Computed values

crystal	case	functional	remark	result
lanthanum-doped Hf$_{0.5}$Zr$_{0.5}$O$_2$ in the polar Pca2_1 phase, La on 6.25% of cation sites with compensating V_O on 1.56% of O sites	film orientation (111), biaxial strain -3%, one Hf$_{15}$Zr$_{15}$La$_2$O$_{63}$ SQS, switching path: uniform, via Pbcm, oxygen through the cation planes	HSE06 on r2SCAN+rVV10 geometries	not checked against measurements	switching barrier E$_b$ 141.1 meV per formula unit
aqueous [Ru(C6H4O2)(OH)(H2O)3]	octahedral, doublet, ligand bound by 2 phenolic O; ligand, in any protonation state: catecholate	B3LYP-D4/C-PCM with no outer waters	-	maximum harmonic frequency ω$_{max}$ 3806 cm^-1
α-quartz SiO$_2$	Si vacancy, spin magnetic moments of 1 and 0 μB in charge states -1 and -2, respectively, metastable in charge state -1	DD-r2SCAN	one charge is never the lowest (negative U); such values missed their lab check	full width at half maximum of the emission band at 0 K for electron capture at charge -1 0.69 eV; luminescence band width at 0 K for capture of a hole by the defect with charge -2 0.69 eV
β-Si$_3$N$_4$(0001) with 6.0 × 10¹⁴ NH$_2$/cm² and 6.0 × 10¹⁴ NH/cm²	etch step (*N)SiF3 + H2(g) → *NH + SiHF3(g) (H2 breaking the last Si-N back bond; once the site has reacted with 2 HF; the site also has a dative bond), computational cell spanning 1.50 nm² in the surface plane	HSE06-D3(BJ)//r2SCAN+rVV10 with a CCSD(T) cluster correction	not checked against measurements; the reference surface relaxed to a lower form	pre-reaction adsorption energy (negative = favorable) -0.08 eV; reaction energy ΔE$_r$ (free reactants → free products) 0.67 eV; relative energy of the adsorbed product state (separated reactants = 0) 0.17 eV; E$_{des}$ of the gaseous product 0.51 eV
a stack of α-In2Se3-type Ga2Se3 (fourfold side down), α-In2Se3-type Ga2Se3 (fourfold side down) and α-In2Se3-type Ga2Se3 (fourfold side up) (bottom to top) in AbBcA BaAcB AcBbA stacking	sites lettered from the bottom, anions in capitals	DFT-LDA	not checked against measurements; rough, as the gap is nearly or fully closed	VB edge position relative to E$_{vac}$ on the upper side -4.906 eV; CBM vs. vacuum (top surface) -4.842 eV
bare Mo(110) surface	H2 adsorbed on a full inhibitor layer of benzenethiol (bound by PhSH → C6H5* + S* + ½ H2; 2.0 per nm²), cell footprint 1.54 nm²	r2SCAN+rVV10	-	change in the cell's dipole moment on adsorption (positive if its positive end points outward) 0.00 e Å; ΔΦ 0.00 eV; zero-point energy correction to the adsorption energy 0.05 eV; adsorption entropy from harmonic vibrational frequencies at 250 °C and 1 bar -71 J/(mol K)
TiN(111) capped with a complete F layer in place of the next N layer	reaction F* + SiMe3(NMe2) → NMe2* + SiMe3F (SiMe3(NMe2) = (dimethylamino)trimethylsilane), A = 0.93 nm², P = 10 Pa	transition-state theory on rev-vdW-DF2//r2SCAN+rVV10	this method missed its lab check on sticking probabilities; a higher saddle may lie on the way; a structure isn't fully relaxed	log10 of the site-normalized net reaction rate in s⁻¹ at 150 °C, with competing channels neglected -36.8; log10 of the site-normalized net reaction rate in s⁻¹ at 250 °C, with competing channels neglected -30.5; log10 of the site-normalized net reaction rate in s⁻¹ at 350 °C, with competing channels neglected -26.2; log10 of the site-normalized net reaction rate in s⁻¹ at 450 °C, with competing channels neglected -23.1
the reaction Hf(HN(CH3)2)(N(CH3)2)2(NH)* → Hf(N(CH3)2)2(NH)* + HN(CH3)2* on Hf/N-terminated HfN(100)	-	optB88-vdW//rev-vdW-DF2	this method puts whole depositions too far uphill; the program warned about an electronic state	reaction energy E$_{rxn}$, non-interacting separate adsorbates 0.05 eV
Sn-doped polar orthorhombic (Pca2_1) HfO$_2$ with Sn on 3.12% of the cation sites and uncompensated vacancies on 3.12% of the O sites	no applied stress, Hf$_{31}$SnO$_{62}$ quasirandom supercell (one configuration), homogeneous reversal via polar-spacer layer interchange	r2SCAN+rVV10	not checked against measurements; another path to the same state is lower	switching barrier E$_b$ 89.8 meV per formula unit
wet-etch reaction in which HF in water breaks the Si-Si bond of silicon modeled as a SiH$_2$F-SiH$_3$ cluster	3 extra explicit H2O, [etchant] = 1 M, associative pathway	ωB97M-V/C-PCM//B3LYP-D4	this method missed its lab check	largest free energy barrier at 25 °C measured from the reactants or any preceding minimum 97.2 kJ/mol; log10(k$_{Eyring}$/s⁻¹) per bond at 25 °C with 1 mol/L etchant -4.2
fcc Cu(210) with a flat, clean surface	primitive surface cell	r2SCAN meta-GGA	not checked against measurements	share of reflected electrons that change band 0.00
wurtzite AlN with Y on 16.7% of the cation sites, with the dopants confined to every second basal plane	stress-free, Al40Y8N48 cell, single domain	DFT-LDA	not checked against measurements	C11 309 GPa; C12 138 GPa; C13 123 GPa; C33 289 GPa; C44 85 GPa